Relaxed structures from a DFT study of W at the Σ7 (321)[-111] symmetric tilt grain boundary in fcc Ir

They can include metastable forms and reference structures, such as a clean host or a free molecule. Learned potentials proposed many of the starting structures, and made any amorphous part.

A bicrystal and its third vector (Ir143W), relaxed in r2SCAN:
144
Lattice="8.8796 -4.1531 -0.0019 2.2199 8.3061 -0.0018 -0.007 -0.0035 25.2378" pbc="T T T"
Ir 6.046 -2.514 0.538
Ir 3.827 1.639 0.538
Ir 1.604 5.791 0.535
Ir 3.997 -0.878 0.89
Ir 1.777 3.275 0.891
Ir 8.436 3.275 0.887
Ir 1.648 0.378 1.406
Ir 8.305 0.377 1.402
Ir 6.085 4.53 1.4
Ir 8.295 -2.227 1.956
Ir 6.076 1.927 1.959
Ir 3.854 6.08 1.958
Ir 6.11 -0.743 2.472
Ir 3.892 3.414 2.471
Ir 10.55 3.412 2.469
Ir 3.879 0.729 2.977
Ir 1.657 4.889 2.974
Ir 8.317 4.884 2.976
Ir 1.665 2.22 3.476
Ir 8.321 2.218 3.476
Ir 6.099 6.369 3.473
Ir 1.668 -0.445 4.003
Ir 8.328 -0.446 3.998
Ir 6.108 3.71 3.996
Ir 8.326 -3.112 4.493
Ir 6.106 1.033 4.505
Ir 3.884 5.192 4.508
Ir 6.115 -1.641 5.049
Ir 3.897 2.515 5.043
Ir 10.552 2.516 5.043
Ir 1.668 3.979 5.539
Ir 3.89 -0.161 5.555
Ir 8.331 3.992 5.555
Ir 1.657 1.329 6.037
Ir 8.321 1.331 6.036
Ir 6.098 5.481 6.04
Ir 8.338 -1.328 6.586
Ir 6.099 2.821 6.563
Ir 3.894 6.979 6.581
Ir 6.109 0.158 7.07
Ir 3.88 4.316 7.066
Ir 10.546 4.308 7.086
Ir 6.101 -2.519 7.576
Ir 3.893 1.648 7.57
Ir 1.657 5.799 7.585
Ir 3.889 -1.04 8.117
Ir 1.666 3.114 8.114
Ir 8.338 3.119 8.125
Ir 1.655 0.438 8.622
Ir 8.323 0.468 8.614
Ir 6.122 4.584 8.615
Ir 6.118 1.937 9.145
Ir 3.869 6.099 9.142
Ir 8.338 -2.235 9.158
Ir 3.901 3.425 9.642
Ir 6.118 -0.734 9.655
W 10.568 3.433 9.691
Ir 3.885 0.749 10.132
Ir 1.661 4.906 10.131
Ir 8.33 4.894 10.131
Ir 1.697 2.215 10.66
Ir 8.37 2.224 10.655
Ir 6.105 6.389 10.667
Ir 1.699 -0.372 11.197
Ir 8.337 -0.38 11.208
Ir 6.128 3.775 11.205
Ir 3.768 5.026 11.724
Ir 8.173 -3.305 11.769
Ir 5.953 0.842 11.764
Ir 6.148 -1.657 12.089
Ir 3.939 2.51 12.083
Ir 10.616 2.488 12.115
Ir 9.501 -1.652 13.142
Ir 7.257 2.503 13.146
Ir 5.033 6.663 13.164
Ir 9.279 0.849 13.488
Ir 2.655 0.874 13.515
Ir 7.077 5.017 13.505
Ir 4.999 -0.387 14.029
Ir 2.786 3.785 14.018
Ir 9.437 3.768 14.027
Ir 7.238 -1.934 14.579
Ir 5.008 2.219 14.58
Ir 2.805 6.378 14.61
Ir 0.538 0.739 15.089
Ir 7.192 0.737 15.097
Ir 4.976 4.883 15.098
Ir 2.773 -0.735 15.602
Ir 9.429 -0.733 15.585
Ir 7.211 3.413 15.592
Ir 4.992 -2.226 16.094
Ir 2.769 1.934 16.101
Ir 9.431 1.928 16.091
Ir 4.978 0.435 16.623
Ir 2.757 4.59 16.621
Ir 9.419 4.589 16.619
Ir 7.205 -1.042 17.125
Ir 4.984 3.109 17.127
Ir 2.764 7.267 17.131
Ir 0.535 1.632 17.664
Ir 7.196 1.631 17.665
Ir 4.977 5.784 17.667
Ir 2.758 0.155 18.176
Ir 9.418 0.152 18.169
Ir 7.199 4.304 18.171
Ir 4.991 -1.337 18.658
Ir 2.771 2.818 18.659
Ir 9.43 2.818 18.659
Ir 7.193 -2.83 19.203
Ir 4.973 1.322 19.203
Ir 2.753 5.476 19.203
Ir 0.544 -0.165 19.691
Ir 7.204 -0.167 19.686
Ir 4.985 3.985 19.688
Ir 9.428 -1.644 20.191
Ir 7.208 2.509 20.195
Ir 4.989 6.662 20.194
Ir 2.76 1.029 20.736
Ir 9.419 1.029 20.731
Ir 7.199 5.182 20.732
Ir 4.985 -0.451 21.241
Ir 2.765 3.703 21.24
Ir 9.424 3.703 21.239
Ir 7.193 -1.943 21.767
Ir 4.975 2.21 21.766
Ir 2.754 6.364 21.764
Ir 0.534 0.725 22.264
Ir 7.194 0.723 22.263
Ir 4.975 4.877 22.262
Ir 2.766 -0.749 22.767
Ir 9.426 -0.749 22.764
Ir 7.206 3.404 22.766
Ir 4.951 -2.235 23.28
Ir 2.731 1.919 23.281
Ir 9.391 1.918 23.277
Ir 4.96 0.367 23.836
Ir 2.741 4.52 23.837
Ir 9.4 4.521 23.836
Ir 7.315 -0.884 24.349
Ir 5.094 3.269 24.349
Ir 2.873 7.42 24.349
Ir 0.481 1.631 24.703
Ir 7.141 1.631 24.702
Ir 4.92 5.785 24.701

A bicrystal and its third vector (Ir47W), relaxed in r2SCAN:
48
Lattice="4.4398 4.1531 -0.0075 -2.2199 4.1531 -0.0003 -0.0276 -0.0163 25.2573" pbc="T T T"
Ir 1.61 5.796 0.536
Ir 1.775 3.278 0.891
Ir -0.569 4.541 1.405
Ir -0.581 1.934 1.953
Ir 1.673 7.571 2.468
Ir 1.66 4.893 2.974
Ir 1.67 2.227 3.48
Ir -0.552 3.712 3.999
Ir -0.55 1.046 4.5
Ir 1.681 6.671 5.047
Ir 1.673 3.984 5.548
Ir -0.554 5.487 6.041
Ir -0.557 2.826 6.571
Ir 3.892 4.312 7.092
Ir 1.678 5.808 7.583
Ir 1.675 3.114 8.128
Ir -0.549 4.604 8.622
Ir -0.55 1.935 9.155
W 1.688 7.583 9.701
Ir 1.663 4.912 10.114
Ir 1.684 2.226 10.67
Ir -0.533 3.781 11.192
Ir 3.683 4.954 11.805
Ir 1.711 6.618 12.128
Ir 0.565 2.48 13.155
Ir 0.361 4.985 13.508
Ir 2.738 3.748 14.045
Ir 2.764 6.351 14.619
Ir 0.494 0.711 15.113
Ir 0.515 3.396 15.599
Ir 0.513 6.06 16.115
Ir 2.718 4.566 16.637
Ir 2.727 7.243 17.142
Ir 0.499 1.611 17.681
Ir 0.498 4.283 18.19
Ir 2.732 2.796 18.677
Ir 2.714 5.454 19.219
Ir -1.713 3.964 19.707
Ir 0.511 2.486 20.212
Ir 0.501 5.16 20.75
Ir 2.726 3.68 21.259
Ir 2.717 6.342 21.781
Ir 0.497 0.703 22.282
Ir 0.507 3.383 22.785
Ir 0.473 6.05 23.298
Ir 2.703 4.5 23.853
Ir -1.606 3.246 24.367
Ir 0.443 1.609 24.72
